DFT results

FrLiZnPo2 (I-4m2), (100)-oriented surface, 6.8 Å thin film; HSE06; electron affinity (EA): 2.9 eV
Cs4BeP2 (R-3m); HISS+SOC; theoretical direct band gap: 2.179 eV; hole conductivity effective mass (directional harmonic mean): 1.278 m₀